wurtzite ZnO [#186], F–Cu defect pair (F_O–Cu_Zn), charge +1, spin 1/2, about Cs symmetry, nucleus: Cu with 3 O at 1.87 to 1.90 Å, part of the defect and with the most spin by DD-PBE0 on HSE06 geometries (remark: not checked against measurements) -> copper-63 quadrupolar coupling constant 66.3 MHz
α-quartz SiO2 [P3221], N on O's site next to interstitial Cu, charge -1, spin 1/2, about C1 symmetry, nucleus: Cu with 1 N at 1.90 Å, 1 Si at 2.31 Å and 1 O at 2.36 Å, part of the defect and with the most spin by HSE06 hybrid DFT (remark: not checked against measurements; this charge is never the stable one) -> copper-63 quadrupolar coupling constant 65.7 MHz, EFG asymmetry parameter η 0.36
diamond cubic Si [#227], Cu substitutional (Cu_Si), charge +1, spin 1, about C3v symmetry, nucleus: Cu with 4 Si at 2.35 to 2.42 Å, part of the defect and with the most spin by r²SCAN on HSE06 geometries (remark: not checked against measurements; the ground state is unsure; rough, as it's sensitive to the k-mesh) -> copper-63 quadrupolar coupling constant -28.6 MHz